We ran r2SCAN meta-GGA on Sr2Pd4InSb3 [P-4m2, no. 115] and found that its permittivity at 633 nm (ε1) is -6.2 and its permittivity at 633 nm (ε2) is 10.
When Cu3Au-type TiZn3 is calculated with r2SCAN meta-GGA, the log moment slope with log volume is 2.13 and the hydrostatic bulk modulus is 112 GPa.
We ran r2SCAN meta-GGA on Zr3Co6Ga2 [Im-3m] and found that its mean Bader charge (Zr) is 1.28 e, its mean Bader charge (Co) is -0.51 e and its mean Bader charge (Ga) is -0.40 e.
We ran r2SCAN meta-GGA on LaAuGa [Imm2, no. 44] and found that its states at Fermi level with spin-orbit coupling is 0.42 per eV per atom.
When MnSb3 [Im-3] is calculated with r²SCAN+rVV10, the shear modulus is 30.5 GPa, the Young's modulus is 73.6 GPa, the Poisson ratio is 0.21, the density is 6.41 g/cm³, the hydrostatic bulk modulus is 41.7 GPa and the universal anisotropy index is 0.19.
We ran r2SCAN meta-GGA on CuCo3Sn2S8 [Imm2] and found that its bulk modulus is 90 GPa.
When NaLiMoBr6 [P-31c, no. 163] is calculated with r²SCAN+U+rVV10, the energy of formation is -1.13 eV per atom.
When TlSrVS4 [P21/m, no. 11] is calculated with r²SCAN+rVV10, the band centre from the valence band top (filled shells, S 3p) is -1.82 eV.